Pb3SeTe2 [C2/c]; r2SCAN; cell length a: 7.856 angstrom; lattice parameter b: 13.64 angstrom; length of lattice vector c: 7.858 angstrom; ρ: 8.000 g/cm³; ⟨d_NN⟩: 3.153 angstrom; β (conventional cell): 109.5 °
BaAg2SiO3Se [#35], under biaxial strain of -2% in the (100) plane; HSE06; cell length a: 8.102 angstrom; lattice parameter b: 9.174 angstrom; length of lattice vector c: 7.706 angstrom; ρ: 5.892 g/cm³; ⟨d_NN⟩: 2.035 angstrom; distance from barium to the closest atom in its first coordination shell: 2.675 angstrom
Ag6PNbS8 [P-4m2]; HSE06; cell length a: 8.869 angstrom; length of lattice vector c: 6.285 angstrom; ρ: 3.452 g/cm³; ⟨d_NN⟩: 2.324 angstrom
Ti2Rh2Co2ZnAl [#115], P-4m2 ordered phase, 100% dissimilar pairs; r2SCAN; cell length a: 4.191 angstrom; length of lattice vector c: 5.928 angstrom; ρ: 8.160 g/cm³; ⟨d_NN⟩: 2.560 angstrom